DFT results

Ho at the Ag position in In<sub>2</sub>CuAgS<sub>4</sub> [I-42m] was studied in DD-RSH-CAM (remark: further charges may be stable; 4f levels left out), where its transition level above valence band (+2/+1) equals 1.45 eV, its transition level below conduction band (+2/+1) equals 0.06 eV, its transition level above valence band (+1/0) equals 1.49 eV and its transition level below conduction band (+1/0) equals 0.01 eV.
V3SBr4Cl3 [Cm] was studied in r²SCAN+U+rVV10, where its shortest contact between layers equals 3.70 Å.
Within r2SCAN meta-GGA, a (001)-oriented surface of In<sub>2</sub>Sr<sub>3</sub>O<sub>6</sub> [I4/mmm] (outermost layer O, subsurface Sr) is found to have a tensile surface stress averaged over directions of 0.6 N/m.
Within r2SCAN meta-GGA, a (010)-oriented surface of IrRu<sub>7</sub>O<sub>16</sub> [Immm] (outermost layer 4 O, subsurface Ru<sub>7</sub>IrO<sub>8</sub>) is found to have a tensile surface stress averaged over directions of 1.3 N/m.
Within HSE06 hybrid DFT, a complex of Cl at the S position and Ta at the W position in 2H-WS<sub>2</sub> is found to have a net spin moment (charge 0) of 0 μB.
The (010) surface of Sr2BiIrO6 [P21/c] (ending in O over O and Sr) was studied in r2SCAN meta-GGA, where its outer atoms move out from slab middle (O) equals -0.35 Å.
Within r2SCAN meta-GGA, a (10-1)-oriented surface of MoO<sub>3</sub> [Pc] (outermost layer half a plane of O, subsurface 2 O and Mo<sub>2</sub>O, from the bulk band edges) is found to have an ionization potential of 9.14 eV. As measured, MoO3 (Pnma) has an ionisation energy of 9.5 eV.
Within r2SCAN meta-GGA, a complex of Mg at the Hf position and Y at the Hf position in ferroelectric orthorhombic HfO<sub>2</sub> is found to have a metastable transition level above valence band (-1/-2) of 0.83 eV and a metastable transition level above valence band (-2/-3) of 0.69 eV.